First-principles data

| Compound | Case | Functional | Remark | Result |
|---|---|---|---|---|
| amorphous InGaZnO₄ | Ga atom (neighbours O at 1.84, 1.85, 1.88 and 1.89 Å; nearest metal Ga at 3.06 Å; 2.32 Å from the defect) at interstitial H (charge 0; as H on metal; nearest metals Zn at 2.0 Å, Ga at 2.3 Å, Ga at 2.5 Å, Zn at 2.6 Å and Zn at 2.7 Å) | LAK on r2SCAN geometries | a learned potential made the glass; the structure isn't a minimum in HSE06; this form is never the stable one in HSE06 | atomic s spin population ρ_s in the PAW sphere -0.004 electrons; p-orbital spin population in the atom's PAW sphere -0.006 electrons; net spin of d character in the atom's projector augmented-wave sphere 0.000 electrons |
| a-GaZnO (Ga:Zn = 1:1) | Ga atom (neighbours O at 1.89, 1.95, 1.95, 1.95 and 2.01 Å; nearest metal Ga at 3.10 Å; 2.7 Å from the defect) at interstitial H (charge 0; as H on metal; nearest metals Zn at 1.8 Å, Ga at 2.6 Å, Ga at 2.7 Å, Ga at 2.8 Å and Ga at 2.9 Å) | LAK on r2SCAN geometries | a learned potential made the glass; this form is never the stable one in HSE06 | atomic s spin population ρ_s in the PAW sphere -0.001 electrons; p-orbital spin population in the atom's PAW sphere -0.001 electrons; net spin of d character in the atom's projector augmented-wave sphere 0.000 electrons |
| amorphous In-Ga oxide (In:Ga = 1:1) | In atom (neighbours O at 2.06, 2.07, 2.10 and 2.12 Å; nearest metal Ga at 3.18 Å; 2.13 Å from the defect) at an O vacancy (charge +1; the missing O was bonded to 2 In and 1 Ga; nearest metals Ga at 2.0 Å, In at 2.1 Å, In at 2.2 Å, Ga at 3.7 Å and In at 3.7 Å) | HSE06 on r2SCAN geometries | a learned potential made the glass; this form is never the stable one in HSE06 | atomic s spin population ρ_s in the PAW sphere 0.036 electrons; p-orbital spin population in the atom's PAW sphere 0.020 electrons; net spin of d character in the atom's projector augmented-wave sphere 0.009 electrons |
| a-GaZnO (Ga:Zn = 5:1) | O atom (neighbours Ga at 1.88 Å (which has 4 O), Ga at 1.89 Å (3 O), Ga at 1.95 Å (5 O); 3.02 Å from the defect) at an O vacancy (charge +1; the missing O was bonded to 2 Ga and 1 Zn; nearest metals Ga at 1.9 Å, Ga at 2.0 Å, Zn at 2.5 Å, Ga at 3.0 Å and Ga at 3.2 Å) | HSE06 on r2SCAN geometries | a learned potential made the glass; this form is never the stable one in HSE06 | atomic s spin population ρ_s in the PAW sphere 0.008 electrons; p-orbital spin population in the atom's PAW sphere 0.040 electrons |
| amorphous In-Ga-Zn oxide (In:Ga:Zn = 1:3:6) | O atom (neighbours Zn at 1.90 Å (which has 3 O), Ga at 1.92 Å (4 O), Zn at 2.02 Å (4 O); 2.32 Å from the defect) at an O vacancy (charge +1; the missing O was bonded to 1 Ga and 3 Zn; nearest metals Ga at 1.6 Å, Zn at 2.0 Å, Zn at 2.0 Å, Zn at 2.6 Å and Zn at 3.5 Å) | HSE06 on r2SCAN geometries | a learned potential made the glass; this form is never the stable one in HSE06 | atomic s spin population ρ_s in the PAW sphere 0.006 electrons; p-orbital spin population in the atom's PAW sphere 0.051 electrons |
| amorphous Ga-Zn oxide (Ga:Zn = 2:1) | O atom (neighbours Ga at 1.85 Å (which has 3 O), Ga at 1.87 Å (4 O), Ga at 1.99 Å (5 O); 3.48 Å from the defect) at an O vacancy (charge +1; the missing O was bonded to 2 Ga and 1 Zn; nearest metals Ga at 1.8 Å, Zn at 2.4 Å, Ga at 3.0 Å, Ga at 3.1 Å and Ga at 3.2 Å) | LAK on r2SCAN geometries | a learned potential made the glass; this form is never the stable one in HSE06 | atomic s spin population ρ_s in the PAW sphere 0.007 electrons; p-orbital spin population in the atom's PAW sphere 0.053 electrons |
| amorphous In-Ga-Zn oxide (In:Ga:Zn = 1:3:2) | Ga atom (neighbours O at 1.82, 1.84 and 1.89 Å; nearest metal Ga at 2.88 Å; 1.65 Å from the defect) with the most spin in its sphere at an O vacancy (charge +1; the missing O was bonded to 1 In and 3 Ga; nearest metals Ga at 1.6 Å, Ga at 1.8 Å, Ga at 2.3 Å, In at 2.4 Å and Ga at 3.2 Å) | r2SCAN | a learned potential made the glass; this form is never the stable one in HSE06 | atomic s spin population ρ_s in the PAW sphere 0.036 electrons; p-orbital spin population in the atom's PAW sphere 0.064 electrons; net spin of d character in the atom's projector augmented-wave sphere 0.019 electrons |
| amorphous Ga2O3 | H atom (neighbours Ga at 1.61 Å (which has 4 O), Ga at 1.76 Å (3 O); nearest O at 2.55 and 2.56 Å) at an O vacancy holding one H (charge 0; as H on metal; the missing O was bonded to 3 Ga; nearest metals Ga at 1.7 Å, Ga at 1.8 Å, Ga at 2.1 Å, Ga at 3.4 Å and Ga at 3.4 Å) | LAK on r2SCAN geometries | a learned potential made the glass; this form is never the stable one in HSE06 | atomic s spin population ρ_s in the PAW sphere 0.029 electrons |
| amorphous In-Ga-Zn-O (In:Ga:Zn = 5:1:3) | O atom (neighbours Ga at 1.84 Å (which has 3 O), Zn at 2.03 Å (4 O), Zn at 2.11 Å (4 O), In at 2.32 Å (5 O); 2.86 Å from the defect) at an O vacancy (charge +1; the missing O was bonded to 2 In, 1 Ga and 1 Zn; nearest metals Ga at 2.1 Å, In at 2.2 Å, In at 2.5 Å, Zn at 2.5 Å and In at 3.5 Å) | LAK on r2SCAN geometries | a learned potential made the glass; the structure isn't a minimum in HSE06; it may ionize in a larger cell; this form is never the stable one in HSE06 | atomic s spin population ρ_s in the PAW sphere 0.007 electrons; p-orbital spin population in the atom's PAW sphere 0.053 electrons |
| amorphous In-Ga-Zn oxide (In:Ga:Zn = 1:1:2) | In atom (neighbours O at 2.11, 2.12, 2.17, 2.24 and 2.31 Å; nearest metal In at 3.27 Å; 2.46 Å from the defect) at an O vacancy (charge +1; the missing O was bonded to 2 In and 2 Zn; nearest metals Zn at 1.9 Å, In at 2.0 Å, In at 2.5 Å, Zn at 3.0 Å and Ga at 3.4 Å) | LAK on r2SCAN geometries | a learned potential made the glass; this form is never the stable one in HSE06 | atomic s spin population ρ_s in the PAW sphere 0.003 electrons; p-orbital spin population in the atom's PAW sphere 0.004 electrons; net spin of d character in the atom's projector augmented-wave sphere 0.004 electrons |
| amorphous Ga-Zn oxide (Ga:Zn = 1:5) | O atom (neighbours Zn at 1.91 Å (which has 3 O), Zn at 1.93 Å (3 O), Zn at 2.01 Å (3 O), Zn at 2.03 Å (4 O); 2.99 Å from the defect) at an O vacancy (charge +1; the missing O was bonded to 5 Zn; nearest metals Zn at 2.2 Å, Zn at 2.2 Å, Zn at 2.3 Å, Zn at 2.4 Å and Zn at 2.7 Å) | HSE06 on r2SCAN geometries | a learned potential made the glass; it may ionize in a larger cell; this form is never the stable one in HSE06 | atomic s spin population ρ_s in the PAW sphere 0.010 electrons; p-orbital spin population in the atom's PAW sphere 0.037 electrons |
| a-InZnO (In:Zn = 1:5) | O atom (neighbours Zn at 1.94 Å (which has 4 O), Zn at 2.00 Å (4 O), Zn at 2.01 Å (4 O), Zn at 2.04 Å (4 O); 2.44 Å from the defect) at interstitial H (charge 0; as H on metal; nearest metals Zn at 1.7 Å, Zn at 1.8 Å, Zn at 2.9 Å, Zn at 3.2 Å and Zn at 3.2 Å) | r2SCAN | a learned potential made the glass; this form is never the stable one in HSE06 | atomic s spin population ρ_s in the PAW sphere 0.006 electrons; p-orbital spin population in the atom's PAW sphere 0.139 electrons |
| amorphous In-Ga-Zn-O (In:Ga:Zn = 1:2:1) | O atom (neighbours Zn at 2.05 Å (which has 4 O), Zn at 2.07 Å (4 O), In at 2.15 Å (4 O), In at 2.17 Å (5 O); 2.92 Å from the defect) at an O vacancy (charge +1; the missing O was bonded to 3 In and 1 Ga; nearest metals In at 2.4 Å, In at 2.4 Å, In at 2.6 Å, Ga at 2.9 Å and Zn at 3.1 Å) | LAK on r2SCAN geometries | a learned potential made the glass; it may ionize in a larger cell; this form is never the stable one in HSE06 | atomic s spin population ρ_s in the PAW sphere 0.011 electrons; p-orbital spin population in the atom's PAW sphere 0.075 electrons |
| amorphous In-Ga oxide (In:Ga = 1:5) | H atom (neighbours Ga at 1.68 Å (which has 4 O), In at 2.00 Å (5 O); nearest O at 2.52 and 2.54 Å; H at 2.20 Å) at an O vacancy holding two H (charge +1; as two H on metals; the missing O was bonded to 1 In and 3 Ga; nearest metals Ga at 2.1 Å, Ga at 2.3 Å, In at 2.3 Å, Ga at 2.9 Å and In at 3.6 Å) | HSE06 on r2SCAN geometries | a learned potential made the glass; the structure isn't a minimum in HSE06; this form is never the stable one in HSE06 | atomic s spin population ρ_s in the PAW sphere 0.018 electrons |
| amorphous In-Ga-Zn-O (In:Ga:Zn = 2:3:1) | O atom (neighbours Ga at 1.80 Å (which has 4 O), Ga at 1.98 Å (5 O), In at 2.16 Å (4 O); 3.56 Å from the defect) at an O vacancy (charge +1; the missing O was bonded to 1 In, 1 Ga and 1 Zn; nearest metals Ga at 1.7 Å, Zn at 2.0 Å, In at 2.1 Å, In at 3.2 Å and Zn at 3.5 Å) | LAK on r2SCAN geometries | a learned potential made the glass; this form is never the stable one in HSE06 | atomic s spin population ρ_s in the PAW sphere 0.003 electrons; p-orbital spin population in the atom's PAW sphere 0.046 electrons |
| amorphous In-Ga-Zn-O (In:Ga:Zn = 4:1:1) | O atom (neighbours Ga at 1.82 Å (which has 3 O), In at 2.15 Å (5 O), In at 2.24 Å (6 O), In at 2.37 Å (6 O); 4.18 Å from the defect) at an O vacancy holding one H (charge 0; as H on metal; the missing O was bonded to 3 In and 1 Ga; nearest metals In at 2.1 Å, In at 2.4 Å, Ga at 2.6 Å, In at 3.0 Å and In at 3.0 Å) | r2SCAN | a learned potential made the glass; this form is never the stable one in HSE06 | atomic s spin population ρ_s in the PAW sphere 0.003 electrons; p-orbital spin population in the atom's PAW sphere 0.052 electrons |
| a-GaZnO (Ga:Zn = 1:2) | Zn atom (neighbours O at 1.94, 1.95, 1.98 and 2.04 Å; nearest metal Zn at 2.76 Å; 2.41 Å from the defect) at interstitial H (charge 0; as H on metal; nearest metals Zn at 1.8 Å, Zn at 2.3 Å, Zn at 2.4 Å, Ga at 2.7 Å and Ga at 2.8 Å) | HSE06 on r2SCAN geometries | a learned potential made the glass; the structure isn't a minimum in HSE06; this form is never the stable one in HSE06 | atomic s spin population ρ_s in the PAW sphere -0.002 electrons; p-orbital spin population in the atom's PAW sphere -0.002 electrons; net spin of d character in the atom's projector augmented-wave sphere 0.006 electrons |
| amorphous In-Zn oxide (In:Zn = 1:2) | O atom (neighbours Zn at 1.93 Å (which has 4 O), Zn at 1.93 Å (3 O), Zn at 1.95 Å (4 O), Zn at 2.06 Å (4 O); 3.12 Å from the defect) at an O vacancy (charge +1; the missing O was bonded to 1 In and 2 Zn; nearest metals Zn at 1.9 Å, Zn at 1.9 Å, In at 2.1 Å, Zn at 3.3 Å and Zn at 3.4 Å) | HSE06 on r2SCAN geometries | a learned potential made the glass; this form is never the stable one in HSE06 | atomic s spin population ρ_s in the PAW sphere 0.004 electrons; p-orbital spin population in the atom's PAW sphere 0.046 electrons |
| amorphous In-Ga-Zn-O (In:Ga:Zn = 1:1:4) | O atom (neighbours Ga at 1.82 Å (which has 4 O), Zn at 1.96 Å (3 O), In at 2.15 Å (5 O); 2.82 Å from the defect) at interstitial H (charge 0; as H on metal; nearest metals Zn at 1.7 Å, Zn at 1.7 Å, Zn at 3.3 Å, Ga at 3.4 Å and In at 3.5 Å) | r2SCAN | a learned potential made the glass; the structure isn't a minimum in HSE06; this form is never the stable one in HSE06 | atomic s spin population ρ_s in the PAW sphere 0.001 electrons; p-orbital spin population in the atom's PAW sphere 0.053 electrons |
| amorphous In-Ga-Zn-O (In:Ga:Zn = 4:2:3) | Ga atom (neighbours O at 1.83, 1.88, 1.89 and 2.28 Å; nearest metal Zn at 2.83 Å; 1.8 Å from the defect) at an O vacancy (charge +1; the missing O was bonded to 1 In and 2 Ga; nearest metals Ga at 1.8 Å, In at 1.9 Å, Ga at 2.9 Å, In at 3.0 Å and Zn at 3.3 Å) | LAK on r2SCAN geometries | a learned potential made the glass; this form is never the stable one in HSE06 | atomic s spin population ρ_s in the PAW sphere 0.033 electrons; p-orbital spin population in the atom's PAW sphere 0.061 electrons; net spin of d character in the atom's projector augmented-wave sphere 0.013 electrons |